Helium interstitial migration in orthorhombic zirconium disilicide (ZrSi₂) (space group Cmcm) was studied in RPBE on rescaled r2SCAN geometries (remark: not checked against measurements; reaching this path from the most stable site may cost more), where its migration barrier for diffusion within the (010) plane (without zero-point energy) equals 1.44 eV and its migration barrier for diffusion within the (010) plane (with zero-point energy from r2SCAN) equals 1.39 eV. Within PW6B95-D3(BJ)//ωB97X-D3(BJ), the gas-phase oxidative addition of CH₃CH₂I to CuI to form Cu(C₂H₅)I₂ (remark: the same calculation in ωB97M-V missed its lab check on activation energies; backside and radical paths weren't searched) is found to have an activation enthalpy at 298 K (from separated reactants, triplet path) of 169.7 kJ/mol. Within HSE06 + one-dimensional multiphonon theory, a Si_Hf center in ordered Hf₀.₅Zr₀.₅O₂ (space group Pc) (total magnetic moment 1 μB for q = +1 and 0 μB for q = 0) (remark: it has rearranged away from the named sites; the host also self-traps holes; from an extrapolated curve; near or past the s-wave limit, so it only shows fast capture; such values missed their lab check badly, and real capture can be far faster) is found to have a direct multiphonon capture cross-section at 300 K (hole capture at charge 0) of 1e-14 cm², a direct multiphonon capture cross-section at 150 K (hole capture at charge 0) of 1.4e-14 cm², a direct multiphonon capture cross-section at 450 K (hole capture at charge 0) of 8.1e-15 cm², a direct multiphonon capture coefficient at 300 K (hole capture at charge 0) of 7.5e-08 cm³/s and an activation energy of the capture cross-section near 300 K (hole capture at charge 0) of -0.01 eV. A C atom (bonded to H, 2 C and Zr) of intact adsorbed ZrCp(NMe2)3 on clean CoSi₂(111) surface with Si–Co–Si trilayer termination (surface coverage 0.91 nm⁻²) was studied in PBEsol ΔSCF on r2SCAN+rVV10 geometries (remark: its lab check passed, but had no case like this; partly dissociated, with a bond stretched by over 18%; a charge-transfer final state, so the main line may lie higher), where its core-level C 1s binding energy (from the Fermi level, calibrated to one measured line) equals 284.06 eV.